Formula	Space group	Case	Method	Energy per atom referenced to the P1-ordered phase with 54% unlike pairs [meV per atom]
SrAs2Se3S	P1	P1 order with 41% unlike pairs	PET-MAD-S 1.6 (machine-learned potential)	4.821